triclinic LiMnAs2O7 [P1, No. 1]
functional: r2SCAN+U
density of states effective mass for electrons: 3.1 m₀
effective density of states for electrons at T = 300 K: 1.4e+20 per cm³
energy separation to the next conduction band of the same spin: 2.16 eV
hole effective mass: 9.1 m₀
density of states effective mass of holes: 9.1 m₀
effective DOS N_v (T = 300 K): 6.9e+20 per cm³

rhombohedral potassium thallium bismuth fluoride K2TlBiF6 [R3, No. 146]
functional: r2SCAN
density of states effective mass for electrons: 2.0 m₀
effective density of states for electrons at T = 300 K: 6.8e+19 per cm³
ΔE to next CB: 0.47 eV
hole effective mass: 1.5 m₀
density of states effective mass of holes: 1.5 m₀
effective DOS N_v (T = 300 K): 4.5e+19 per cm³

monoclinic actinium copper cobalt oxide Ac2CuCoO6 [C2/m, No. 12]
functional: r2SCAN+U
density of states effective mass for electrons: 0.59 m₀
effective density of states for electrons at T = 300 K: 1.1e+19 per cm³
energy separation to the next conduction band of the same spin: 1.76 eV
E_CBM(opposite spin) − E_CBM: 1.00 eV
hole effective mass: 0.52 m₀
density of states effective mass of holes: 1.7 m₀

Sr4Fe3IrO12 [P4/m]
functional: r2SCAN+U
density of states effective mass for electrons: 0.93 m₀
effective density of states for electrons at T = 300 K: 2.3e+19 per cm³
energy separation to the next conduction band of the same spin: 1.68 eV
E_CBM(opposite spin) − E_CBM: 0.14 eV
hole effective mass: 0.82 m₀
density of states effective mass of holes: 1.1 m₀